Calculations on the (001) surface of monoclinic GeSe3Sr (C2/m) (18.8 Å thick film) with PET-MAD-S 1.6 (machine-learned potential) yield a surface energy of 0.20 J/m2.
With HSE12, we obtain for the (10-10) surface of rhombohedral AlGa2Pd4Sc (R-3m) (5.1 Å thick film) (remark: doubtful: it includes the strain energy of another functional's geometry) a surface energy of 1.32 J/m2.
Calculations on the (100) surface of tetragonal HfNiPtZn (I-4m2) (9.9 Å thick film) with mBEEF (remark: doubtful: it includes the strain energy of another functional's geometry) yield a surface energy of 1.92 J/m2.
With vdW-DF-C09, we obtain for the (010) surface of orthorhombic MoSiZr (Pnma) (7.0 Å thick film) (remark: doubtful: it includes the strain energy of another functional's geometry) a surface energy of 2.96 J/m2.
With mBEEF, we obtain for the (110) surface of tetragonal Ga2PdRu (P4/mmm) (10.8 Å thick film) (remark: doubtful: it includes the strain energy of another functional's geometry) a surface energy of 1.35 J/m2.
Calculations on the (10-11) surface of cubic gold (Fm-3m) (12.1 Å thick film) with TM (remark: doubtful: it includes the strain energy of another functional's geometry) yield a surface energy of 1.19 J/m2. Experimentally, Au (fcc, Fm-3m) has a mean surface energy of 1.4 J/m² (solid surface tension).
With HISS, we obtain for the (101) surface of tetragonal Hf4Ru5Y (P4/mmm) (12.7 Å thick film) (remark: doubtful: it includes the strain energy of another functional's geometry) a surface energy of 2.83 J/m2.
With MS1, we obtain for the (110) surface of cubic Mo3W (Fm-3m) (6.7 Å thick film) (remark: doubtful: it includes the strain energy of another functional's geometry) a surface energy of 3.28 J/m2.
Calculations on the (010) surface of orthorhombic distrontium silicate (Fddd) (10.2 Å thick film) with vdW-DF-cx (remark: doubtful: it includes the strain energy of another functional's geometry) yield a surface energy of 1.43 J/m2.
Calculations on the (110) surface of tetragonal Co5TaTi4 (P4/mmm) (8.2 Å thick film) with DFT-PBEsol yield a surface energy of 2.10 J/m2.
With BEEF-vdW, we obtain for the (110) surface of tetragonal CoRh (P4mm) (7.4 Å thick film) (remark: doubtful: it includes the strain energy of another functional's geometry) a surface energy of 2.23 J/m2.
With HSE12s, we obtain for the (100) surface of tetragonal CuMg4Zn (I422) (13.1 Å thick film) (remark: doubtful: it includes the strain energy of another functional's geometry) a surface energy of 0.94 J/m2.